Calculated properties

Formula & Symmetry & System & Functional & Remark & Result & experimental value \\
\hline
Fe6GeSi & P4/mmm & neutral Fe vacancy (next to 8 Fe, 2 Ge and 2 Si), 32-atom cell & N12 & - & near-Fermi-level density of states (DOS, window half-width ≈ 0.4 eV) 0.950 states/eV per atom; DOS spin polarization near EF -53.23 %; total spin moment per cell 47.69 Bohr magnetons; maximum site-projected spin moment 2.170 Bohr magnetons & - \\
orthorhombic BeZnS2 & Pna21 & - & DFT-HSE06 & - & E_form -1.1 eV per atom & - \\
monoclinic Ca3Pt7Cu2 & C2/m & point defect V_Ca⁰ (16-fold site), 36-atom simulation cell, with respect to the elemental phases & DFT-PBEsol & - & defect formation enthalpy ΔHf 3.4 eV & - \\
rhombohedral CsO3Br(11-20) & R3m & slab thickness = 16.1 Å & r2SCAN+D4 & - & calculated minimum direct band gap 4.617 eV & - \\
TeSe & P212121 & (010) surface, 13.1 Å film & DFT-HSE06 & doubtful: this k-mesh is coarse for a metal & work function Φ 5.1 eV & - \\
tetragonal PtNi3Ge2 & P4mm & point defect Pb_Ge (next to 5 Ni and 4 Pt), site fraction 1/8 & r2SCAN+SOC & doubtful: it includes the strain energy of another functional's geometry & substitution energy E_sub 1.8 eV & - \\
monoclinic yttrium oxide(001) & C2/m & slab thickness = 22.5 Å & DFT-r2SCAN & - & surface formation energy 2.5 J m⁻² & Y2O3 (monoclinic, C2/m): mean surface energy = 2.78 J/m² (surface enthalpy) \\
orthorhombic TaMoSi(010) & Ima2 & slab thickness = 12.0 Å & vdW-DF-cx & - & work function Φ 3.7 eV & - \\